DFT (r2SCAN) gives LiScTi2O6 (Pmc21) a lattice constant a of 7.472 Å, a lattice constant b of 5.089 Å, a lattice constant c of 5.362 Å, a density of 3.968 g/cm³, a mean distance to the nearest neighbour of 1.909 Å and a mean distance from Ti to its 6 nearest neighbours of 1.976 Å.
hybrid DFT (HSE06) predicts that Mg5ZnSc3As6 (R3) has a computed band gap of 0.00 eV.
mBEEF gives a (110) slab of VNi2Zn (P4/mmm) (9.0 Å thick film) (remark: doubtful: it includes the strain energy of another functional's geometry) a surface energy of 2.24 J/m².
hybrid DFT (HSE06) gives the (010) surface of InAl2N3 (Cc) (4.9 Å film) a computed band gap of 1.85 eV.